Y2ScNiZn2 (space group P2/m) by DFT (r2SCAN) => density of states within about 0.4 eV of the Fermi level 0.667 states/eV per atom, shear modulus (Hill average) 39.36 GPa, Young's modulus (Hill average) 100.8 GPa, energy of mixing from Sc3NiZn2 and Y3NiZn2 in the Cmmm structure 29.77 meV/atom, Poisson's ratio (Hill average) 0.280, longitudinal speed of sound in a polycrystal 4.764 km/s
Cu3AuAg2Zn8 (space group Pm) by WC => density of states within about 0.4 eV of the Fermi level 0.238 states/eV per atom
Mn4AuC2As (space group P-6m2) by DFT-PBEsol => density of states within about 0.4 eV of the Fermi level 0.550 states/eV per atom, spin polarisation near the Fermi level -25.79 %, largest spin moment on one atom 2.151 μB
ScV3B8 (space group P6/mmm), neutral missing boron atom (site 2 of 2), 48-atom cell by DFT-PBEsol => density of states within about 0.4 eV of the Fermi level 0.289 states/eV per atom
L10 AuCu, substitutional platinum impurity at the copper site, 1 in 16 by hybrid DFT (HSE06) => density of states within about 0.4 eV of the Fermi level 0.233 states/eV per atom
ordered Ta0.5Nb0.5N (space group P3m1), substitutional titanium impurity at the niobium site (site 4 of 4), 8.33% Ti by hybrid DFT (HSE06) => density of states within about 0.4 eV of the Fermi level 0.166 states/eV per atom
ZrMoCN (space group P3), neutral missing molybdenum atom (6-fold site), 36-atom cell by TPSS => density of states within about 0.4 eV of the Fermi level 0.374 states/eV per atom
Sc2CrIr5B2 (space group P4/mbm), substitutional gallium impurity at the boron site, 1 in 8 by DFT (r2SCAN) => density of states within about 0.4 eV of the Fermi level 0.381 states/eV per atom, spin polarisation near the Fermi level 53.54 %, net spin moment of the cell 11.43 μB, largest spin moment on one atom 2.814 μB
NbTe5 (space group Cmcm), substitutional hafnium impurity at the niobium site, 1 in 6 by r2SCAN+D3(BJ) (remark: doubtful: the cells may differ in a second way, such as a distortion that only some of them made, so their differences needn't come from the stated change) => density of states within about 0.4 eV of the Fermi level 0.347 states/eV per atom
Ta2MoN3 (space group Pmc21), neutral N vacancy (next to 5 Ta), 24-atom cell by hybrid DFT (HSE06) => density of states within about 0.4 eV of the Fermi level 0.403 states/eV per atom
BaPd2SnSb (space group P-1), substitutional calcium impurity at the barium site, 1 in 6 by DFT (r2SCAN) => density of states within about 0.4 eV of the Fermi level 0.482 states/eV per atom
Pd8TaIn7 (space group Cmmm), middle pair by hybrid DFT (HSE06) => density of states within about 0.4 eV of the Fermi level 0.343 states/eV per atom
Ni3AgCu4 (space group Pmm2) by DFT (r2SCAN) => density of states within about 0.4 eV of the Fermi level 0.793 states/eV per atom, spin polarisation near the Fermi level -45.20 %, largest spin moment on one atom 0.526 μB
Ti2Pt9Pd (space group P4/mmm) by HISS => density of states within about 0.4 eV of the Fermi level 0.511 states/eV per atom
A15 Mo3Ir, substitutional lead impurity at the iridium site, 12.5% Pb by hybrid DFT (HSE06) => density of states within about 0.4 eV of the Fermi level 0.812 states/eV per atom
Y4CBi2 (space group Fmmm) by mBEEF => density of states within about 0.4 eV of the Fermi level 0.695 states/eV per atom
Ba2Mg3Si4 (space group P-1), Sr substituting for Ba (14-fold site), 1 in 8 by DFT (r2SCAN) => density of states within about 0.4 eV of the Fermi level 0.254 states/eV per atom
BaLa2Co (space group R3m), Ru substituting for Co, 1 in 7 by WC => density of states within about 0.4 eV of the Fermi level 0.990 states/eV per atom
Hf3Co2Zn3 (space group P31m), substitutional nickel impurity at the cobalt site, 1 in 6 by DFT (LDA) => density of states within about 0.4 eV of the Fermi level 0.678 states/eV per atom
ordered W0.8Mo0.2GeSi (space group Cm), neutral missing germanium atom (next to 2 Ge, 3 Si and 5 W), 30-atom cell by DFT (r2SCAN) => density of states within about 0.4 eV of the Fermi level 0.326 states/eV per atom
Ca2Pt2In3Ga (space group Cm), Ta substituting for Ca (next to 3 Ga, 7 In and 3 Pt), 1 in 8 by DFT (r2SCAN) => density of states within about 0.4 eV of the Fermi level 0.398 states/eV per atom
Lu2Cr2CSi2 (space group Fmmm) by DFT (r2SCAN) => density of states within about 0.4 eV of the Fermi level 0.659 states/eV per atom
Y3PtAuAgIn3 (space group P3), neutral hydrogen in an interstitial position, 27-atom cell by hybrid DFT (HSE06) => density of states within about 0.4 eV of the Fermi level 0.288 states/eV per atom
Sc3ZnO (space group Pm-3m), neutral scandium on the zinc site, 40-atom cell by HSE12s => density of states within about 0.4 eV of the Fermi level 0.443 states/eV per atom
Ta3Mo2 (space group I4/mmm), substitutional lead impurity at the molybdenum site, 1 in 10 by hybrid DFT (HSE06) => density of states within about 0.4 eV of the Fermi level 0.548 states/eV per atom
Ba2PtNi (space group R3m), neutral H interstitial, 28-atom cell by DFT-PBEsol => density of states within about 0.4 eV of the Fermi level 0.857 states/eV per atom, spin polarisation near the Fermi level -1.21 %, net spin moment of the cell 0.884 μB, largest spin moment on one atom 0.151 μB
D019 WIr3 (space group P63/mmc), Sn substituting for W, 1 in 6 by vdW-DF-cx => density of states within about 0.4 eV of the Fermi level 0.492 states/eV per atom
TiCoNi2Al4 (space group P4/mmm), substitutional hafnium impurity at the titanium site, 1 in 4 by DFT (LDA) => density of states within about 0.4 eV of the Fermi level 0.578 states/eV per atom
Sc6AgTe2 (space group P-62m), neutral silver on the scandium site (4-fold site), 27-atom cell by r2SCAN+SOC => density of states within about 0.4 eV of the Fermi level 0.939 states/eV per atom
TiNb2WAl12 (space group Cmm2) by optB88-vdW => density of states within about 0.4 eV of the Fermi level 0.208 states/eV per atom
A15 triniobium germanide (space group Pm-3n), substitutional scandium impurity at the niobium site, 16.7% Sc by hybrid DFT (HSE06) => density of states within about 0.4 eV of the Fermi level 0.730 states/eV per atom
Sn6Ge5Si (space group P3m1), substitutional aluminum impurity at the germanium site (site 2 of 5), 1 in 15 by DFT (r2SCAN) => density of states within about 0.4 eV of the Fermi level 0.097 states/eV per atom